Ag/Si(100)-p(2×2) (single adatom, clean surface with buckled dimers), unreacted with the surface by r2SCAN+rVV10 (remark: this method missed its lab check; may include a change of the surface itself) → binding energy relative to the free atom (positive = bound) 2.79 eV
one adsorbed Ag atom on the bare (100) surface of MgO, unreacted with the surface by r2SCAN+rVV10 (remark: this method missed its lab check) → binding energy relative to the free atom (positive = bound) 0.75 eV
a single Ag adatom on TiN(111), with a full layer of F in the places of the next N, unreacted with the surface by r2SCAN+rVV10 (remark: this method missed its lab check; an idealized termination) → binding energy relative to the free atom (positive = bound) 0.21 eV
one adsorbed Au atom on the bare (100) surface of ZrN, unreacted with the surface by RPBE (remark: the same calculation in r2SCAN+rVV10 missed its lab check) → binding energy relative to the free atom (positive = bound) 2.64 eV